Q: What does HSE06 give for Ge7SbSi16 [No. 164] (far pair) (remark: doubtful: it includes the strain energy of another functional's geometry)?
A: The energy change ΔE on forming the pair from isolated defects is 0.162 eV.

Task: estimate the HISS result for Mg4Al7Ge [No. 5] (middle pair) (remark: doubtful: it includes the strain energy of another functional's geometry).
Answer: energy change ΔE on forming the pair from isolated defects 0.060 eV

Task: estimate the PET-MAD-S 1.6 (machine-learned potential) result for Ta2Mo2Si2BC5 [No. 156] (far pair) (remark: doubtful: the cells may differ in a second way, such as a distortion that only some of them made, so their differences needn't come from the stated change).
Answer: energy change ΔE on forming the pair from isolated defects 0.016 eV

Task: estimate the HSE06 result for Ca7Mg2SN5 [No. 1] (close pair) (remark: doubtful: the reference from which the result counts may be unsound).
Answer: energy change ΔE on forming the pair from isolated defects 0.514 eV

Task: estimate the HSE06 result for Mg3Al2Pb10S15 [No. 8] (far pair) (remark: doubtful: it includes the strain energy of another functional's geometry).
Answer: energy change ΔE on forming the pair from isolated defects -0.147 eV

Task: estimate the r2SCAN+D3(BJ) result for Sc4Al4SO11 [No. 1] (far pair) (remark: doubtful: the cell isn't fully relaxed).
Answer: energy change ΔE on forming the pair from isolated defects -0.544 eV

Q: What does r²SCAN give for Sr6Au9Ag3Al10Cd2 [No. 3] (close pair) (remark: doubtful)?
A: The energy change ΔE on forming the pair from isolated defects is 0.079 eV.

Task: estimate the LDA result for Cd9Se3Te5S [No. 157] (middle pair) (remark: doubtful: it includes the strain energy of another functional's geometry).
Answer: energy change ΔE on forming the pair from isolated defects -0.071 eV

Task: estimate the HSE06 result for Nb7B6S [P-1] (far pair) (remark: doubtful: it includes the strain energy of another functional's geometry).
Answer: energy change ΔE on forming the pair from isolated defects 0.133 eV

Task: estimate the HISS result for Ga3Al19In2Sb24 [P31m] (close pair) (remark: doubtful: it includes the strain energy of another functional's geometry).
Answer: energy change ΔE on forming the pair from isolated defects 0.073 eV

Q: What does HSE06 give for Ca2Co4Ga5Ge [No. 8] (middle pair) (remark: doubtful: it includes the strain energy of another functional's geometry)?
A: The energy change ΔE on forming the pair from isolated defects is -0.111 eV.

Task: estimate the HSE12 result for Y7LuAsP3Te4 [No. 8] (close pair) (remark: doubtful: it includes the strain energy of another functional's geometry).
Answer: energy change ΔE on forming the pair from isolated defects 0.007 eV

Task: estimate the r2SCAN-L result for Rh15Ir2Pt19 [Cm] (close pair) (remark: doubtful: it includes the strain energy of another functional's geometry).
Answer: energy change ΔE on forming the pair from isolated defects -0.083 eV

Task: estimate the BEEF-vdW result for Sn2Pb19S15Se6 [Cm] (far pair) (remark: doubtful: it includes the strain energy of another functional's geometry).
Answer: energy change ΔE on forming the pair from isolated defects -0.022 eV

Task: estimate the r2SCAN+rVV10 result for Hf2Ti7MnNb2N12 [Cm] (close pair) (remark: doubtful: it includes the strain energy of another functional's geometry).
Answer: energy change ΔE on forming the pair from isolated defects 0.188 eV

Task: estimate the r2SCAN+D3(BJ)-ATM result for Ca3Ti5SbO12 [Cm] (close pair) (remark: doubtful: it includes the strain energy of another functional's geometry).
Answer: energy change ΔE on forming the pair from isolated defects -1.163 eV